## Al₄N₂AsSb (Pmm2)
hybrid DFT (HSE06) results
computed E_gap: 0.00 eV

## Nb8Cd (I4/mmm)
vdW-DF2 results
V/N: 19.6 Å3/atom

## C₅FeSe₅ (C2/c), biaxial ε∥ = +1%, (100) plane
r2SCAN+rVV10 results
unit cell dimension a: 13.48 Å
lattice parameter b: 7.759 Å
length of lattice vector c: 11.47 Å
D_calc: 3.114 g cm⁻³
average nearest-neighbour interatomic distance: 1.692 Å
minimum first-shell coordination distance d_min of C: 1.681 Å

## ScBiO₄ (Cmmm), at 6 gigapascals
GLLB-SC results
direction-averaged hole mass mh (harmonic mean): 1.753 mₑ